DFT results

| crystal | system | theory | remark | zinc-67 quadrupolar coupling magnitude C_Q averaged across 21 sites where the atom is zinc [MHz] | lowest absolute value of C_Q(⁶⁷Zn) across 21 Zn-occupied sites [MHz] | ⁶⁷Zn C_Q magnitude (max of 21 Zn sites) [MHz] | 1σ dispersion in the magnitude of C_Q (e²qQ/h) for ⁶⁷Zn over 21 zinc sites [MHz] | average of abs(C_Q) for zinc-67 over the 5 sites where it is bound to 2 O [MHz] | average of abs(C_Q) for zinc-67 over the 16 sites where it is bound to 3 O [MHz] |
|---|---|---|---|---|---|---|---|---|---|
| non-crystalline Ga-Zn oxide of metal composition Ga:Zn = 1:1 | metal with a share of the trapped electrons at an O vacancy (charge 0) | LAK on r2SCAN geometries | such values missed their lab check; a learned potential made the glass; some sites include a lasting rearrangement of the glass | 26.8 | 14.8 | 53.3 | 10.0 | 41.0 | 22.4 |